[DFT (r2SCAN)] ε-FeSi (space group P2₁3) (remark: the magnetic order is undecided): net magnetic moment = 0.5 μB per atom [lab value: FeSi (phase not stated): saturation moment per atom = 0.1 μB (5 K, disordered alloy, per Fe atom, magnetisation measurements)]
[r²SCAN] Ga-doped SiGe (28% Ge, [Ga] = 10^19.5 cm⁻³) grown at 800 °C (remark: an upper limit): log10 of the compensating charge per cm³ = 12